Simulation summary

Formula & Case & Method & Remark & Hf-177 isotropic HFCC [MHz] & ¹⁷⁷Hf dipolar HFC A_dip (A∥ = A_iso + 2A_dip) [MHz] \\
\hline
ferroelectric orthorhombic hafnium dioxide & pair made of substitutional N on the O site and substitutional Al on the Hf site, charge +3, spin 1/2, on the O site with 3 Hf at a mean 2.10 Å, about C1 symmetry, nucleus: Hf with 7 O at 2.06 to 2.29 Å, 3.08 Å from the atom with the most spin & HSE & the electron may be partly the host's own; the isotropic part lacks core polarization & 20.4 & 2.83 \\